Crystal  Case  Theory  Remark  Result
polar Pca2₁ phase of ZrO$_{2}$ doped with C on 1.56% of anion sites and compensated by vacancies on 1.56% of O sites  fully relaxed Zr$_{32}$CO$_{62}$ supercell  r2SCAN+rVV10  -  mean static dielectric constant at fixed strain 27.3; static dielectric constant for E ∥ a (long axis), clamped cell 21.4; static dielectric constant along b at fixed strain 29.0; ε$_{33}$^S (static, polar axis c) 31.6
CH3OH adsorbed on Mo(110) precovered with 1.1 PhMe per nm²  lateral cell area: 1.75 nm²  RPBE//rev-vdW-DF2  the same calculation in rev-vdW-DF2 missed its lab check on clean surfaces  E$_{ads}$ (negative if bound) -0.15 eV